Computed values

| formula | system | functional | remark | result |
|---|---|---|---|---|
| hydroxylated wz-ZnO(0001) with 5.6 bridging OH per nm² | reaction O-SnMe(NMe2)2* + H2O → O-SnMe(NMe2)(OH)* + HNMe2 (co-reactant's ligand exchange; following O-H* + SnMe(NMe2)3 → O-SnMe(NMe2)2* + HNMe2; the grafted Sn is bonded to one O and one OH of the surface), lateral cell area of 1.08 nm² | transition-state theory on r²SCAN+rVV10 | this method missed its lab check on barriers; a barrierless path may exist; a higher saddle may lie on the way; the polar slab has an unscreened field; the reference surface relaxed to a lower form; the surface rearranged as it relaxed | log10 k (s⁻¹) for barrier crossing starting from an intermediate, 100 °C -1.5; log10 k (s⁻¹) for barrier crossing starting from an intermediate, 200 °C 1.7; log10 k (s⁻¹) for barrier crossing starting from an intermediate, 300 °C 3.8; log10 k (s⁻¹) for barrier crossing starting from an intermediate, 400 °C 5.3 |
| α-cristobalite SiO2(101) with 4.9 single silanols per nm² | etch step (*O)3SiBr + HCl(g) → (*O)2SiBrCl + *OH (HCl breaking the Si-O back bond), 1.63 nm² cell | transition-state theory on HSE06-D3(BJ)//r²SCAN+rVV10 with a CCSD(T) cluster correction | r2SCAN+rVV10 missed its lab check on barriers | base-10 logarithm of the first-order rate constant in s⁻¹ for reaction of the adsorbed reactant at 25 °C -23.4; base-10 logarithm of the first-order rate constant in s⁻¹ for reaction of the adsorbed reactant at 250 °C -8.2; base-10 logarithm of the first-order rate constant in s⁻¹ for reaction of the adsorbed reactant at 600 °C -0.2 |
| Ta(110) at a terrace loading of 0.8 F/nm² | etch step *Ta + *F → TaF(g) (the Ta is an adatom, and takes F from the terrace), A = 1.23 nm² per surface cell | transition-state theory on RPBE//r²SCAN+rVV10 | not checked against measurements; a higher saddle may lie on the way; the products lie above the transition state | log10 of the rate coefficient for barrier crossing in s⁻¹ at 25 °C 0.4; log10 of the rate coefficient for barrier crossing in s⁻¹ at 250 °C 5.9; log10 of the rate coefficient for barrier crossing in s⁻¹ at 600 °C 8.8 |
| chlorinated α-Al2O3(0001), with 5.1 terminal Cl and 5.1 bridging OH per nm² | reaction O-H* + ZrCl4 → O-ZrCl3* + HCl (first ligand exchange), 1.37 nm² cell | transition-state theory on HSE06-D3(BJ)//r²SCAN+rVV10 | r2SCAN+rVV10 missed its lab check on barriers | log10 of the first-order rate constant in s⁻¹ for barrier crossing from the adsorbed state at 300 °C -3.5; log10 of the first-order rate constant in s⁻¹ for barrier crossing from the adsorbed state at 400 °C -1.1 |
| hydroxylated anatase TiO2(001) with 4.7×10¹⁴ cm⁻² terminal OH groups | reaction O-H* + O-Ti(OEt)3* → (O)2Ti(OEt)2* + EtOH (later ligand exchange; following O-H* + Ti(OEt)4 → O-Ti(OEt)3* + EtOH; the grafted Ti is bonded to one O and one OH of the surface), lateral cell area of 1.28 nm² | transition-state theory on rev-vdW-DF2//r²SCAN+rVV10 | r2SCAN+rVV10 missed its lab check on barriers; a higher saddle may lie on the way; a lower path may exist; the products lie above the transition state | log10 of the rate coefficient for crossing the barrier, in s⁻¹, at 100 °C 6.4; log10 of the rate coefficient for crossing the barrier, in s⁻¹, at 200 °C 8.0; log10 of the rate coefficient for crossing the barrier, in s⁻¹, at 300 °C 9.0; log10 of the rate coefficient for crossing the barrier, in s⁻¹, at 400 °C 9.7 |
| otherwise saturated H/Si(110) surface | reaction Ga(CH3)2* + H* → GaCH3* + CH4(g) (elimination from an adsorbed fragment; the group's CH3 leaves with the other site's H, and its Ga atom bonds to that site) at two bonded surface atoms (Si-Ga(CH3)2 and Si-H), lateral cell size 1.25 nm² | transition-state theory on HSE06-D3(BJ)//r²SCAN+rVV10 | not checked against measurements | log_10 of the elementary rate constant k in s⁻¹ for passage over the barrier at T = 400 °C -2.5; log_10 of the elementary rate constant k in s⁻¹ for passage over the barrier at T = 600 °C 1.1; log_10 of the elementary rate constant k in s⁻¹ for passage over the barrier at T = 800 °C 3.3; log_10 of the elementary rate constant k in s⁻¹ for passage over the barrier at T = 1000 °C 4.8 |
| unmodified β-Mo2N(001) surface | etch step *NH + HCl(g) → Cl (on 2 Mo) + *NH-H (HCl splitting its H-Cl bond; once the site has reacted with 1 HCl), A = 1.44 nm² per surface cell | transition-state theory on RPBE//r²SCAN+rVV10 | not checked against measurements; a barrierless path may exist; a higher saddle may lie on the way; a lower path may exist; its electronic state is in doubt; r2SCAN+rVV10's magnetism here may be an artefact; the saddle covers only a later part of the step; the surface is metastable, as it has a lower form | log₁₀ k at 25 °C (k in s⁻¹, from the initial state) -10.7; log₁₀ k at 250 °C (k in s⁻¹, from the initial state) -0.6; log₁₀ k at 600 °C (k in s⁻¹, from the initial state) 4.8 |
| clean Cu(111) | reaction BH3 → BH2* + H* (dissociative adsorption), lateral cell area of 0.88 nm² | transition-state theory on RPBE//r²SCAN+rVV10 | r2SCAN+rVV10 missed its lab check on barriers | log₁₀ of the first-order rate constant for reaction from the adsorbed state, in s⁻¹, at 100 °C 6.2; log₁₀ of the first-order rate constant for reaction from the adsorbed state, in s⁻¹, at 200 °C 7.7; log₁₀ of the first-order rate constant for reaction from the adsorbed state, in s⁻¹, at 300 °C 8.7; log₁₀ of the first-order rate constant for reaction from the adsorbed state, in s⁻¹, at 400 °C 9.4 |
| Ge(100)-(2×1) with H-Ge-Ge-H surface dimers | reaction Ge-H* + Si2Cl6 → Ge-Cl* + SiH(SiCl3)Cl2 (ligand's swap with surface hydrogen; SiCl3 = trichlorosilyl), lateral cell area of 1.28 nm² | transition-state theory on rev-vdW-DF2//r²SCAN+rVV10 | not checked against measurements | log₁₀ of the first-order rate constant for reaction from the adsorbed state, in s⁻¹, at 300 °C 2.6; log₁₀ of the first-order rate constant for reaction from the adsorbed state, in s⁻¹, at 400 °C 4.1 |
| a-Si3N4 (NH2 areal density = 4.3 nm⁻², NH areal density = 4.3 nm⁻²) | etch step (*N)2(*NH)SiF + HF(g) + H2O(g) → (*N)(*NH)SiF2 + *NH + H2O(g) (HF breaking the Si-N back bond (to *N), with H2O as the proton's relay), central Si with r(Si–F) = 1.61 Å and r(Si–N) = 1.70, 1.78, 1.82 Å before reaction, scissile bond 1.78 Å, A_cell = 1.16 nm² | transition-state theory on RPBE//r²SCAN+rVV10 | r2SCAN+rVV10 missed its lab check on barriers; a lower path may exist; its edge-sharing tetrahedra may be unusually reactive; one patch of a glass that a learned potential made; one site of one small amorphous model; the surface is metastable, as it has a lower form | base-10 logarithm of the first-order rate constant in s⁻¹ for reaction of the adsorbed reactant at 25 °C -22.1; base-10 logarithm of the first-order rate constant in s⁻¹ for reaction of the adsorbed reactant at 250 °C -7.3; base-10 logarithm of the first-order rate constant in s⁻¹ for reaction of the adsorbed reactant at 600 °C 0.6 |
| otherwise bare GaN(10-10) surface under +1.5% biaxial strain | reaction H* + H* → H2(g) (recombinative desorption) at two bonded surface atoms (Ga-H and N-H), lateral cell area of 1.35 nm² | transition-state theory on ωB97M-V//r²SCAN+rVV10 | r2SCAN+rVV10 missed its lab check on barriers | log10 of the rate coefficient for crossing the barrier, in s⁻¹, at 700 °C 0.4; log10 of the rate coefficient for crossing the barrier, in s⁻¹, at 900 °C 2.6; log10 of the rate coefficient for crossing the barrier, in s⁻¹, at 1100 °C 4.2 |
| pristine (110) facet of AlAs | reaction PH2C(CH3)3(g) → PHC(CH3)3* + H* (dissociative adsorption; PHC(CH3)3 goes to the Al atom and H to the As atom) at two bonded surface atoms (bare Al and bare As), lateral cell size 1.36 nm² | transition-state theory on rev-vdW-DF2//r²SCAN+rVV10 | r2SCAN+rVV10 missed its lab check on barriers | log10 of the first-order rate constant in s⁻¹ for barrier crossing from the adsorbed state at 400 °C 3.3; log10 of the first-order rate constant in s⁻¹ for barrier crossing from the adsorbed state at 550 °C 5.1; log10 of the first-order rate constant in s⁻¹ for barrier crossing from the adsorbed state at 700 °C 6.3 |